Simulation summary

- non-crystalline Hf₀.₅Mg₀.₅O₁.₅: r2SCAN (remark: a learned potential made the glass) static dielectric constant 15.9
- non-crystalline Zn₀.₆Sn₀.₂₃Si₀.₁₂Hf₀.₀₅O₁.₄: r2SCAN (remark: a learned potential made the glass) static dielectric constant 11.4
- amorphous Zr80Al20 oxide: r2SCAN (remark: a learned potential made the glass) static dielectric constant 21.2
- non-crystalline Zn₀.₆₈Sn₀.₂₅Al₀.₀₇O₁.₂₉: r2SCAN (remark: a learned potential made the glass) static dielectric constant 13.2